Calculated properties

Task: estimate the r²SCANh result for Bi$_7$As$_9$O$_{24}$ (P1).
Answer: net magnetic moment μ 0.00 Bohr magnetons per atom

Q: What does r²SCAN give for LiSrYMg$_3$N$_4$ (P3m1)?
A: The net magnetic moment μ is 0.00 Bohr magnetons per atom.